We ran PBEsol on CuMgN (P4_2/mmc) and found that its formation energy is -0.3 eV/atom.
We ran rev-vdW-DF2 on BiNaSrZn (F-43m) and found that its formation energy is -0.5 eV/atom.
When V2Pt3Ir3 (P-6m2) is calculated with OFR2 (remark: doubtful: it includes the strain energy of another functional's geometry), the formation energy is -0.4 eV/atom.
When As3GaIn3P (R3m) is calculated with LDA, the formation energy is -0.2 eV/atom.
When AlInTi2 (P4/mmm) is calculated with RPA@r2SCAN, the formation energy is -0.3 eV/atom.
We ran LDA on AlAs2GaInSb (Cm) and found that its formation energy is -0.2 eV/atom.
We ran PBEsol on CdMgO4V (Cm) and found that its formation energy is -2.0 eV/atom.
When Cd2SeTe (Pmmn) is calculated with vdW-DF3-opt1 (remark: doubtful: it includes the strain energy of another functional's geometry), the formation energy is -0.4 eV/atom.